Calculated properties

- underdense amorphous InGaZnO4 of density 5.24 g/cm³, Zn atom (bonded to 4 O at 1.93 to 2.03 Å) (the lower in coupling of 2 such), defect-free, quenched sample 5: LAK on r2SCAN geometries (remark: such values missed their lab check; a learned potential made the glass) zinc-67 quadrupolar coupling C_Q -20.1 MHz